Simulation summary

Calculations on NiAgCu2 in I-4m2 with EAM (force field) yield a shear modulus (Hill average) of 20.09 GPa, a Young's modulus (Hill average) of 56.87 GPa, an elastic constant C11 of 119.8 GPa, an elastic constant C12 of 110.1 GPa, an elastic constant C13 of 105.7 GPa and an elastic constant C33 of 123.2 GPa.
Calculations on Ca3Sc4O9 in R3 with GGA-PBEsol yield a shear modulus (Hill average) of 60.98 GPa, a Young's modulus (Hill average) of 160.1 GPa, an elastic constant C11 of 251.8 GPa, an elastic constant C12 of 111.7 GPa and an elastic constant C13 of 67.52 GPa.
With MACE-MPA-0 (machine-learned potential), we obtain for ZrSi2O6 in C2/m a shear modulus (Hill average) of 118.1 GPa, a Young's modulus (Hill average) of 299.2 GPa, a Poisson's ratio (Hill average) of 0.266, a longitudinal speed of sound in a polycrystal of 9.098 km/s, a transverse speed of sound in a polycrystal of 5.135 km/s and an elastic Debye temperature of 788.7 K.
Calculations on In5As3O3 in Pmm2 with GGA-PBEsol yield a shear modulus (Hill average) of 15.46 GPa, a Young's modulus (Hill average) of 41.77 GPa, a highest zone-centre vibration of the computed cell of 755.3 cm⁻¹, a Poisson's ratio (Hill average) of 0.351, a longitudinal speed of sound in a polycrystal of 3.649 km/s and a transverse speed of sound in a polycrystal of 1.750 km/s.